DFT results

| Crystal | Symmetry | System | Method | Result |
|---|---|---|---|---|
| HgZn3S4 | Pm | +3% biaxial strain in the (010) plane, other dimensions held | DFT (r2SCAN) | elastic strain energy 18.96 meV atom⁻¹; mean in-plane stress σ∥ (positive = tensile) 4.511 GPa |
| AlTaO₄ | C2/c, #15 | +2.25% biaxial strain in the (001) plane | SevenNet-0 (machine-learned potential) | elastic strain energy 2.471 meV atom⁻¹; mean in-plane stress σ∥ (positive = tensile) -0.979 GPa |
| Ba2TiSnO6 | P4/mmm | -2.25% biaxial strain in the (110) plane, other dimensions held | rigid-ion Morse (force field) | elastic strain energy 17.44 meV atom⁻¹; mean in-plane stress σ∥ (positive = tensile) -9.768 GPa |
| AuSi₂N₃ | Cmc2₁, #36 | -1.2% biaxial strain in the (100) plane | DFT (r2SCAN) | elastic strain energy 3.909 meV atom⁻¹; mean in-plane stress σ∥ (positive = tensile) -4.473 GPa |
| In₃GaSe₄ | P3m1, #156 | -3% biaxial strain in the (0001) plane | PBE+D3(BJ) | elastic strain energy 14.15 meV atom⁻¹; mean in-plane stress σ∥ (positive = tensile) -2.782 GPa |
| GaAl₃O₆ | Cm, #8 | -0.8% uniaxial strain along [001] | SevenNet-l3i5 (machine-learned potential) | elastic strain energy 0.543 meV atom⁻¹; uniaxial normal stress (compression negative) -2.175 GPa |
| K₂SeBr₆ | Fm3̄m, #225 | -0.5% biaxial strain in the (001) plane | DFT (PBEsol) | elastic strain energy 0.137 meV atom⁻¹; mean in-plane stress σ∥ (positive = tensile) -0.112 GPa |
| Sc3Fe2Si3 | Cmcm | +1.12% shear strain between [100] and [010] | PET-OMat-S (machine-learned potential) | elastic strain energy 0.537 meV atom⁻¹; τ_shear 1.010 GPa |